Simulation summary

Crystal, Symmetry, Functional, Result
monoclinic Tl3NpSn2S6, "C2/m, no. 12", r2SCAN+rVV10, absolute local spin moment on Np including SOC 2.76 μ_B
Cs3Pm2AcTe6, C2/m, r2SCAN+rVV10, electron effective mass me* along the b direction 0.44 m₀; electron m* at 4° relative to the a axis 0.45 m₀; electron effective mass me* at 4° from the (001) normal 0.64 m₀
hexagonal Co7Pd, "P-6m2, no. 187", r2SCAN, real part of the dielectric constant at a wavelength of 633 nm -11; imaginary part of the dielectric function at 633 nm 36
cubic nickel diselenide, -, r2SCAN, "number of 3d electrons per nickel atom in filled states 8.6; nickel 3d band centre (filled states only, valence band top at zero) -2.80 eV; number of 4p electrons per selenium atom in filled states 4.4; selenium 4p band centre (filled states only, valence band top at zero) -4.15 eV"
orthorhombic Y5Pd4Ge6, "Immm, no. 71", r2SCAN, mean Bader atomic volume of yttrium 15.7 Å³; mean Bader atomic volume of palladium 21.7 Å³; mean Bader atomic volume of germanium 21.7 Å³
triclinic Mn6TiO12, "P-1, no. 2", r2SCAN+U, density-of-states mass of conduction electrons 1.3 m₀; 300 K effective density of conduction-band states NC 3.9e+19 cm^-3; energy distance to the next-lowest conduction band with the same spin orientation 0.38 eV; energy offset to the CBM of the other spin channel 1.69 eV; effective mass of a hole (m*h) 3.6 m₀; valence-band density-of-states effective mass 4.2 m₀
NaTiF5, C2/c, r2SCAN, density-of-states mass of conduction electrons 18 m₀; 300 K effective density of conduction-band states NC 1.9e+21 cm^-3; splitting between the lowest and second-lowest conduction bands 0.10 eV; effective mass of a hole (m*h) 10 m₀; valence-band density-of-states effective mass 9.0 m₀; Nv at 300 K 6.7e+20 cm^-3
tetragonal YSc2Sn, "P4/mmm, no. 123", r2SCAN, total magnetic moment per atom 0.65 μB/atom
orthorhombic Sr4Au3Al, "Pmm2, no. 25", r2SCAN, ρλ figure of merit along the worst transport axis 40.0 ×10⁻¹⁶ Ω m²
hexagonal Ti4SnC2S, "P-6m2, no. 187", r2SCAN, calculated band gap Eg 0.00 eV
Y2MgCu9, R-3m, r2SCAN, CIE L* 83; CIE a* 2; CIE 1976 b* coordinate 6; colour coordinate C* (CIELAB) 7
monoclinic Ca2PtP2, "C2/m, no. 12", r2SCAN, number of 5d electrons per platinum atom in filled states 9.1; EF-referenced center of mass of the occupied Pt 5d partial DOS -3.93 eV; number of 3p electrons per phosphorus atom in filled states 4.3; EF-referenced center of mass of the occupied P 3p partial DOS -3.11 eV
monoclinic C13H13N3O, "Pc, no. 7", HSE06, calculated direct band gap 3.94 eV; bandgap calculated with spin–orbit coupling (SOC) 3.94 eV
orthorhombic Lu211, "Pnma, no. 62", r2SCAN, energy above hull (E_hull) 1 meV per atom; cohesive energy of the solid 6.17 eV per atom; ρ 8.87 g/cm³
tetragonal Ba2HfSe2S2, "I4/mmm, no. 139", r2SCAN+rVV10, bulk elastic modulus 60 GPa
cubic LaPt4Au, "F-43m, no. 216", r2SCAN, optical absorption per unit volume of a small spherical particle in water between 400 and 700 nm 12 μm²/μm³; optical absorption per unit volume of a small spherical particle in water between 700 and 1350 nm 5.7 μm²/μm³
tetragonal Sr2CaIrO6, "I4/m, no. 87", r2SCAN, ⟨μ_spin(Ir)⟩ including induced moments 2.84 μ_B
trigonal K2Ga2Sb2O7, "P-3m1, no. 164", r2SCAN + SOC, SOC-induced valence-band spin splitting 0.00 meV; linear-in-k valence-band spin-splitting parameter 0.00 eV Å; CB spin splitting 0.00 meV; k-linear conduction-band spin-splitting coefficient 0.00 eV Å
orthorhombic La2OSe2, "Ibam, no. 72", r2SCAN, absolute value of eQV_zz/h at the oxygen nucleus 0.233 MHz; highest O NQR frequency 0.069 MHz; electric field gradient Vzz at Se 4.64 ×10²¹ V/m²; EFG asymmetry parameter η at the Se site 0.49
cubic CaCu4Zn, "F-43m, no. 216", r2SCAN, bulk elastic modulus 96 GPa
orthorhombic Pb2HfS4, "Pbam, no. 55", r2SCAN+rVV10, mean Bader atomic volume of lead 24.5 Å³; mean Bader atomic volume of hafnium 12.5 Å³; mean Bader atomic volume of sulfur 27.4 Å³
monoclinic Na2CeTbSe4, "P2/m, no. 10", r2SCAN+rVV10, local magnetic moment on Ce excluding the Tb 4f moments 1.01 μ_B
Ce3Si2S8I, C2/c, r2SCAN, ΔHf -1.71 eV per atom
hexagonal Pd6AlSb2, "P-62m, no. 189", r2SCAN, electric field gradient Vzz at Al -0.34 ×10²¹ V/m²; EFG asymmetry parameter η at the Al site 0.00; absolute value of eQV_zz/h at the aluminum nucleus 1.20 MHz; highest Al NQR frequency 0.359 MHz; electric field gradient Vzz at Sb 13.7 ×10²¹ V/m²; EFG asymmetry parameter η at the Sb site 0.00